Simulation summary

We ran rev-vdW-DF2 on adsorbed HCHO on Mo(110) with preadsorbed N(CH₃)₂ at 4.5 per nm² (1.12 nm² cell) (remark: the layer rearranges into a higher form than its reference, and a lower one may exist) and found that its q_ads (Bader) is -0.94 e, its ΔΦ (after minus before adsorption) is -0.02 eV and its maximum harmonic vibrational wavenumber of the adsorbate is 3020 cm⁻¹.

When WF6 adsorbed on hydroxylated MgO(111), with 13.1 bridging OH per nm² (coverage 1.09 per nm², intact) is calculated with r2SCAN+rVV10 (remark: at best metastable, as a reacted form is lower in r2SCAN+rVV10; a bond of the surface opens), the adsorbate net charge from Bader analysis is -0.55 e and the change in vacuum level on adsorption is 3.50 eV.

When adsorbed NH₂NH on Ir(111) bearing 1.9 preadsorbed 1,1,1,5,5,5-hexafluoroacetylacetonate (hfac) groups per nm² (1.61 nm² cell, hfac: hexafluoroacetylacetonate) is calculated with rev-vdW-DF2, the q_ads (Bader) is -0.04 e, the ΔΦ (after minus before adsorption) is -0.42 eV and the maximum harmonic vibrational wavenumber of the adsorbate is 3360 cm⁻¹.

We ran r2SCAN+rVV10 on N2O adsorbed on GaN(0001), with OH on three in four of the top Ga atoms and H2O on the rest (coverage 0.95 per nm², intact) (remark: the slab has an unscreened polarization field; the surface is metastable, as it has a lower form) and found that its adsorbate net charge from Bader analysis is -0.01 e and its change in vacuum level on adsorption is -0.04 eV.

When H₂O(ads) on Ru(101̄5) at a preadsorbed TMM coverage of 2.2 nm⁻² (1.35 nm² cell, tmm: trimethylenemethane) is calculated with rev-vdW-DF2 (remark: the layer rearranges into a lower form than its reference; the search may have missed a lower arrangement of the layer), the q_ads (Bader) is 0.00 e, the ΔΦ (after minus before adsorption) is -0.09 eV and the maximum harmonic vibrational wavenumber of the adsorbate is 3596 cm⁻¹.

We ran r2SCAN+rVV10 on Zr(NEtMe)4 adsorbed on bare Ti(0001) (coverage 0.64 per nm², intact) (remark: may include a change of the slab's magnetic state; the slab's magnetism is unchecked; the slab's magnetism is probably much exaggerated; at best metastable, as a reacted form is lower in r2SCAN+rVV10; some Bader basins are ill defined) and found that its adsorbate net charge from Bader analysis is -1.46 e.

When SiHI2 adsorbed on Ni/Si-terminated NiSi(111) precovered with 8.6 CO per nm² (1.16 nm² cell) is calculated with rev-vdW-DF2 (remark: the layer rearranges into a higher form than its reference, and a lower one may exist), the q_ads (Bader) is 0.07 e, the ΔΦ (after minus before adsorption) is -0.07 eV and the maximum harmonic vibrational wavenumber of the adsorbate is 2146 cm⁻¹.

When Me2Si(NMe2)2 on the clean Cu(100) surface (coverage 0.99 per nm², intact) is calculated with r2SCAN+rVV10, the adsorbate net charge from Bader analysis is 0.00 e and the change in surface work function due to the adsorbate is -1.71 eV.

We ran r2SCAN+rVV10 on BCl₃ adsorbate on a fluorinated wz-ZnO(0001) slab with 5.6 bridging F per nm² (coverage 0.92 per nm², intact) (remark: the slab has an unscreened polarization field; a bond of the surface opens) and found that its adsorbate net charge from Bader analysis is 0.17 e and its change in vacuum level on adsorption is 0.38 eV.

We ran r2SCAN+rVV10 on ZrCl4 adsorbed on β-Si3N4(10-10) with 4.5 NH2 and 4.5 NH per nm² (coverage 0.76 per nm², intact) and found that its adsorbate net charge from Bader analysis is -0.23 e and its change in vacuum level on adsorption is 1.63 eV.

We ran rev-vdW-DF2 on MoBr₄/N(CH₃)₂-covered tetragonal MoSi₂(112) (Si-terminated, 4.0 N(CH₃)₂/nm²) (1.24 nm² cell) (remark: an adsorbed state may be short-lived) and found that its q_ads (Bader) is -0.27 e, its ΔΦ (after minus before adsorption) is 0.79 eV and its maximum harmonic vibrational wavenumber of the adsorbate is 297 cm⁻¹.

We ran rev-vdW-DF2 on H₂ adsorbed on the Si-terminated CoSi₂(111) surface pre-covered by 10.8 H nm⁻² (1.12 nm² cell) and found that its q_ads (Bader) is -0.01 e, its ΔΦ (after minus before adsorption) is 0.00 eV and its maximum harmonic vibrational wavenumber of the adsorbate is 4272 cm⁻¹.